DFT results

Hf2NZr [Cmmm, #65]
functional: r2SCAN
energy below which phonons contribute half of the electrical resistivity at 77 K: 16 meV